rev-vdW-DF2 predicts that CH$_{2}$C on Al/Rh-terminated RhAl(110) with 4.9 preadsorbed AlCl per nm² (1.01 nm² surface supercell) has a shortest C–Al bond length between adsorbate and surface of 1.94 Å, a shortest C–Rh bond length between adsorbate and surface of 2.15 Å, a r(C–C) within the adsorbate of 1.39 Å and a C–H bond length in the adsorbate of 1.10 Å. rev-vdW-DF2 predicts that CH$_{2}$ on Al/Sc-terminated Al$_{3}$Sc(111) with 8.6 preadsorbed CH$_{3}$ per nm² (1.16 nm² surface supercell) has a shortest C–Al bond length between adsorbate and surface of 2.00 Å, a shortest C–Sc bond length between adsorbate and surface of 2.31 Å, a shortest H–Sc bond length between adsorbate and surface of 2.20 Å and a d$_{max}$(C-H) within the adsorbate of 1.11 Å. rev-vdW-DF2 predicts that CH$_{3}$CCHCCH$_{3}$ surface species on a Ni$_{2}$Al$_{3}$(10-11) slab with aluminum termination has a shortest C–Al bond length between adsorbate and surface of 2.04 Å and a length of the longest C-C bond within the adsorbed species of 1.53 Å.